Simulation summary

At the r2SCAN level, interstitial H in amorphous In-Hf-Zn oxide (In:Hf:Zn = 3:1:2) (remark: a learned potential made the glass; not checked against measurements; some of its traps are shallow in r2SCAN, and may ionise in a larger cell) shows a σ[E(OH + 2 adjacent trapped e⁻) − E(hydride)] across sites for q = -1 of 0.27 eV.

At the HSE06 level, H at an interstitial site in amorphous In-Ge oxide (In:Ge = 5:1 at. ratio) (remark: a learned potential made the glass; not checked against measurements; some of its traps are shallow in r2SCAN, and may ionise in a larger cell) shows a σ[E(OH + 2 adjacent trapped e⁻) − E(hydride)] across sites for q = -1 of 0.43 eV.